Calculated properties

A (101)-oriented surface of Rh₅Zn₄Si [P4/mmm] (8.7 Å film) was studied in r2SCAN+D3(BJ), where its work function equals 4.15 eV.

A (100)-oriented surface of Fe₂Sn₁₃ [P1̄] (13.6 Å film) was studied in hybrid DFT (HSE06), where its work function equals 4.27 eV.

A (100)-oriented surface of VTe₄ [P4/mcc] (19.1 Å film) was studied in DFT (PBEsol), where its work function equals 4.68 eV.

Within DFT (r2SCAN), a (010) thin film of Ni₂GaP (about 8 Å thick (on the ordered crystal's own axes), with As for the outermost P) is found to have a work function of 4.83 eV.

A (112̄0)-oriented surface of Sc₂InSe [P6₃/mmc] (9.1 Å film) was studied in BEEF-vdW, where its work function equals 3.36 eV.

Within DFT (r2SCAN), an ultrathin sheet of VMn₃Te₈ is found to have a work function of 5.01 eV.

A (100)-oriented surface of Hf₂TaSi₂ [P4/mbm] (10.2 Å film) was studied in hybrid DFT (HSE06), where its work function equals 3.95 eV.

The (110) surface of Rh5Pt3 [P4/mmm] (5.7 Å film) was studied in DFT (PBEsol), where its work function equals 5.35 eV.

A (010)-oriented surface of Ca₃Ga₄Al₂ [C2/m] (8.8 Å film) was studied in r2SCAN+SOC, where its work function equals 3.86 eV.

Within DFT (r2SCAN), the (010) surface of Hf2NiGe2 [C2/m] (5.9 Å film) is found to have a work function of 4.35 eV.

A (100) thin film of IrPTe (about 10 Å thick (on the ordered crystal's own axes), with S for the outermost Te) was studied in DFT (PBEsol), where its work function equals 5.03 eV.

A (112̄0)-oriented surface of HfTi₂C₂ [R3̄m] (4.7 Å film) was studied in hybrid DFT (HSE06), where its work function equals 3.26 eV.

Within hybrid DFT (HSE06), the (110) surface of RuAl8 [I4/mmm] (11.9 Å film) is found to have a work function of 4.65 eV.

Within DFT (r2SCAN), a (010)-oriented surface of ZrTa₂C₃ [C2/c] (4.8 Å film) is found to have a work function of 3.39 eV.

Within DFT (r2SCAN), a (110)-oriented surface of Ti₃V [Cmcm] (10.8 Å film) is found to have a work function of 3.32 eV.

A (001) thin film of Co₃PtNi₂ (about 10 Å thick, with Fe for the outermost Co) was studied in hybrid DFT (HSE06) (remark: doubtful: the run may have ended in a false, metastable or unconverged electronic or spin state), where its work function equals 4.23 eV.